Computed values

When one impact of a neutral 25 eV H atom on initially clean buckled-dimer Si(100)-p(2×2) with 13.5 F atoms added per nm² (incident along the normal, on a line that passes 0.72 Å from F 1.0 Å above the top and 1.81 Å from Si 0.2 Å below the top, slab at 0 K, depths below the host's highest atom, negative above it) is calculated with r2SCAN molecular dynamics (remark: one trajectory, not a mean), the E_k(slab) after 0.1 fs is 0.00 eV, the E_k(slab) after 1 fs is 0.00 eV, the E_k(slab) after 2 fs is 0.00 eV, the E_k(slab) after 2.9 fs is 0.00 eV, the E_k(slab) after 3.8 fs is 0.01 eV and the E_k(slab) after 4.8 fs is 0.06 eV.